Computed values

| formula | symmetry | case | functional | remark | result |
|---|---|---|---|---|---|
| Ga_Si substitutional defect near the SiO2/Al0.25Ga0.75N interface, polar-face model | - | 2.3 Å into the amorphous SiO2 from interface 1, the metal face, (0001), of Al0.25Ga0.75N against SiO2, at a site bonded to 4 O, Fermi level at the VBM of Al0.25Ga0.75N, against α-Ga and Si | DFT-r2SCAN | one site in one model; not checked against measurements | formation energy (charge -1) 5.20 eV |
| hydroxylated (101) face of α-cristobalite SiO2 with 4.9 OH nm⁻² present as single silanols | - | band of the bend of OH bonded to Si (mixed with the Si-O stretch of OH bonded to Si; motion of the slab's own bonds; 2 modes per cell) at the reacting site before the step O-HfI3* + H2O → O-HfI2(OH)* + HI (earlier: HfI4 binds at O-H and loses I as HI), 1.6 nm² cell | rev-vdW-DF2 | not checked against measurements | infrared intensity (per cell, field normal to the surface) 130 km/mol |
| ZrSiO4 | I41/amd | vacancy of Zr, charge -1, spin 1/2, about C1 symmetry, nucleus: Zr with 8 O at 2.11 to 2.29 Å, 4.22 Å from the atom with the most spin | PBEsol on HSE06 geometries | this charge is never the stable one; the state is in doubt | quadrupole coupling eQVzz/h of ⁹¹Zr -20.7 MHz; net spin on the atom (in its Voronoi cell) 0.000 electrons |
| otherwise adsorbate-free AlAs(110) surface | - | reaction Ga(CH3)2* → GaCH3* + CH3* (decomposition of an adsorbed fragment; the group's CH3 moves to a surface Al atom that is three or more bonds from its site, and its Ga atom bonds to a surface As atom that is two bonds from its site) at two bonded surface atoms (Al-CH3 and As-Ga(CH3)2), 1.36 nm² cell | transition-state theory on RPBE//r2SCAN+rVV10 | r2SCAN+rVV10 missed its lab check on barriers | log10 of the rate constant of crossing the barrier in s⁻¹ (400 °C) 7.1; log10 of the rate constant of crossing the barrier in s⁻¹ (550 °C) 8.1; log10 of the rate constant of crossing the barrier in s⁻¹ (700 °C) 8.8 |
| insertion reaction SiH2I2 + SiF2 → SiH2ISiF2I in the gas phase | - | - | transition-state theory with Eckart tunneling on ωB97M-V//ωB97X-D3(BJ) | this method missed its lab check on rates; may be far slower at low pressure | log10 of the reaction probability per collision (100 °C, high-pressure limit) -14.2; log10 of the reaction probability per collision (200 °C, high-pressure limit) -12.3; log10 of the reaction probability per collision (300 °C, high-pressure limit) -11.1; log10 of the reaction probability per collision (400 °C, high-pressure limit) -10.2 |
| first intermediate along the aqueous pathway for HF cleavage of the In-O bond of In(OH)2(H2O)-OIn(OH)2(H2O) with H3O⁺ present (In2O3 cluster) | - | 3 further explicit waters, etchant at 1 mol/L, its parts already together, a path on which the metal first binds the new group; at this point: with the bond whole and a new group other than water on the metal | B3LYP-D4/C-PCM | a structure keeps a stray imaginary mode | In-O distance (bond to the leaving group) 2.150 Å; In-F distance (new bond) 2.063 Å; angle between the new bond and the bond to the leaving group 168 degrees |
| GeO2/Ge(001) | - | Ge dangling bond (backed by three Ge) (charge 0; spin moment 1 μB; 0.8 Å into the Ge from the interface; nearest its centre are Ge at 0.0 Å, Ge at 2.4 Å and Ge at 2.5 Å) in a stack | PBEsol on HSE06 geometries | atoms' shifts narrowly missed their lab check; one small model of the interface | initial-state Ge 2p binding-energy shift caused by the defect (one atom 0.0 Å from the defect's centre) 0.06 eV; initial-state Ge 2p binding-energy shift caused by the defect (one atom 2.4 Å from the defect's centre) -0.01 eV; initial-state Ge 2p binding-energy shift caused by the defect (mean over 2 atoms 2.5 Å from the defect's centre) -0.01 eV; initial-state O 1s binding-energy shift caused by the defect (one atom 3.2 Å from the defect's centre) -0.03 eV; initial-state O 1s binding-energy shift caused by the defect (mean over 2 atoms 3.5 Å from the defect's centre) 0.00 eV; initial-state O 1s binding-energy shift caused by the defect (one atom 3.7 Å from the defect's centre) -0.01 eV |
| pristine α-Al2O3(0001) | - | C atom (bonded to O and S, and to O of the surface) of intact adsorbed COS, coverage 0.73 per nm² | r2SCAN ΔSCF on r2SCAN+rVV10 geometries | its lab check passed, but had no case like this; less sure, as electrons probably drifted into a level that the hole pulls down | core-level C 1s binding energy (from the vacuum level of the adsorbate-free surface, calibrated to one measured line) 294.55 eV |
| gallium arsenide | - | Si–N complex (SiGa–NAs), charge 0, spin 1/2, about Cs symmetry, nucleus: Ga with 4 As at 2.44 to 2.51 Å, 4.3 Å from the atom with the most spin, mean of 2 alike | DFT-HSE06 | this charge is never the stable one; probably depends on the cell's size; rough, as it's sensitive to the k-mesh; the isotropic part lacks core polarization | isotropic ⁶⁹Ga hyperfine coupling a 216 MHz; axial ⁶⁹Ga hyperfine coupling b (A∥ = a + 2b) 4.57 MHz |
| bare zinc-blende ZnS(110) | - | etch step *SH + *SH → *S + H2S(g) (H2S forming from SH and a neighbouring SH; once the site has reacted with 2 HF), 1.22 nm² cell | rev-vdW-DF2//r2SCAN+rVV10 | not checked against measurements | desorption energy of the gaseous product 0.67 eV |
| bare Si(111), with adatoms and rest atoms (2×2) | - | Si atom (in Cl3Si; bonded to 3 Cl, and to Si of the surface) of reacted SiCl4 (split into Cl3Si (on Si) and Cl (on Si)), coverage 0.65 per nm² | r2SCAN+rVV10 | the real surface's full reconstruction is left out; other products may be lower | bond length Si-Cl 2.05 Å; bond length Si-Si (to the surface) 2.34 Å; height above the adsorbate-free surface's top heavy atom 1.2 Å |
| zinc blende Al0.67Sc0.33N with Mg on 8.33% of the cation sites and Si on 8.33% of the cation sites | - | stress-free, one quasi-random Al24Sc16Si4Mg4N48 cell | r2SCAN+rVV10 | - | effective coordination number of Si 3.9; mean bond length of Si 1.779 Å; effective coordination number of N 3.6; mean bond length of N 1.936 Å |
| amorphous InGaO_x (In/Ga = 1/2) | - | O atom (bonded to 1 In and 3 Ga; 2.75 Å from the defect) at an O vacancy holding two H (charge +2; as one H on metal and a hydroxyl; the missing O was bonded to 1 In and 2 Ga; nearest metals Ga at 1.9 Å, In at 2.2 Å, Ga at 2.5 Å, Ga at 2.8 Å and Ga at 3.6 Å) | LAK on r2SCAN geometries | such values missed their lab check; a learned potential made the glass | quadrupole coupling C_Q of ¹⁷O 1.95 MHz |
| O-enriched TiN(001)/monoclinic ZrO2(010)/TiN(001) heterostructure (O excess of 5.5 nm⁻²) | - | Zr atom (bonded to 6 O at 2.04 to 2.26 Å and 1 F at 2.21 Å; bonded to the added F; 3.4 Å into the monoclinic ZrO2(010) from the electrode's outer plane) at interstitial F (2.1 Å into the monoclinic ZrO2(010) from the electrode's outer plane) in a stack | PBEsol ΔSCF on r2SCAN geometries | atoms' shifts narrowly missed their lab check; one small model of the interface; includes a wider rearrangement of the stack; a final state screened by an electron from the metal, up to 1 eV under the poorly screened one; the shift's zero is unsure by a few tenths of an eV | core-level Zr 3d binding-energy shift (relative to the mean line 3 to 5.5 Å from the metal in the monoclinic ZrO2(010) without the defect) -0.19 eV; initial-state part of the Zr 3d shift (relative to the mean line 3 to 5.5 Å from the metal in the monoclinic ZrO2(010) without the defect) -0.13 eV; final-state (screening) part of the Zr 3d shift (relative to the mean line 3 to 5.5 Å from the metal in the monoclinic ZrO2(010) without the defect) -0.06 eV |
| non-crystalline In–Ga–Zn oxide with [In]:[Ga]:[Zn] = 3:2:1 | - | O atom (bonded to 3 In and 1 Ga; to 2 In and 1 Ga without the defect; 3.63 Å from the defect) at interstitial H (charge -1; as H on metal; nearest metals In at 1.8 Å, In at 2.2 Å, Zn at 2.8 Å, In at 3.2 Å and Ga at 3.4 Å) | DFT-r2SCAN | not checked against measurements; a learned potential made the glass; usually not the lowest form at this charge; without the cell's charged background, about 0.2 eV higher per unit of positive charge; with the core hole its sign may differ | initial-state O 1s binding-energy shift (relative to its element's mean in the defect-free film) 0.17 eV; initial-state O 1s binding-energy shift (relative to the same atom without the defect) 0.21 eV |
| transition state in the aqueous oxidation of the Ge-Ge bond of GeH2(GeH3)-GeH3 (a cluster model of germanium) by HO2⁻ | - | 2 further explicit waters, etchant at 1 mol/L, one-step oxidation; at this point: 2 Ge-O bonds form, Ge-Ge breaks, O-O breaks and H transfer | B3LYP-D4/C-PCM | - | Ge-Ge distance (bond to the leaving group) 2.578 Å; magnitude of the imaginary frequency 499 cm-1; Ge-O distance (forming bond) 2.122 Å; angle between the forming bond and the bond to the leaving group 58 degrees |